rhombohedral NbO3Tl (R-3) was studied in r²SCAN+rVV10, where its mean atomic volume equals 16.6 Å³ per atom.
Within r2SCAN meta-GGA, CaY2Zn2 (Cmcm) is found to have a mean atomic volume of 25.4 Å³ per atom.
tetragonal Al2CoCuIr2Zr2 (P-4m2) was studied in r2SCAN meta-GGA, where its mean atomic volume equals 15.3 Å³ per atom.
Within r²SCAN+rVV10, NH4La(C2O4)2 (P21/c) is found to have a mean atomic volume of 10.4 Å³ per atom.
Within r²SCAN+rVV10, triclinic C18H17N3O2 (P-1) is found to have a mean atomic volume of 9.4 Å³ per atom.
Within r2SCAN meta-GGA, orthorhombic Al2Cu2GaSr (Cmcm) is found to have a mean atomic volume of 18.1 Å³ per atom.
Within r²SCAN+rVV10, monoclinic C13H23BrO (P21) is found to have a mean atomic volume of 8.1 Å³ per atom.
Within r²SCAN+U, monoclinic Mn2O12S3 (P21/c) is found to have a mean atomic volume of 12.1 Å³ per atom.
BaIn2TiF8 (P2/m) was studied in r²SCAN+U, where its mean atomic volume equals 18.4 Å³ per atom.
tetragonal F11LiRaZr2 (I4/m) was studied in r2SCAN meta-GGA, where its mean atomic volume equals 13.0 Å³ per atom.
ScIr2PdB (P4/mmm) was studied in r2SCAN meta-GGA, where its mean atomic volume equals 14.2 Å³ per atom.
Within r²SCAN+rVV10, triclinic C10H16ClN3O3 (P-1) is found to have a mean atomic volume of 8.9 Å³ per atom.
orthorhombic InLaSe2 (Amm2) was studied in r²SCAN+rVV10, where its mean atomic volume equals 26.2 Å³ per atom.
Within r²SCAN+rVV10, Ba2Al2Sb3 (C2/m) is found to have a mean atomic volume of 33.1 Å³ per atom.
Within r2SCAN meta-GGA, orthorhombic In4Pd2SrY (Amm2) is found to have a mean atomic volume of 23.2 Å³ per atom.
triclinic C23H16S (P-1) was studied in r²SCAN+rVV10, where its mean atomic volume equals 9.7 Å³ per atom.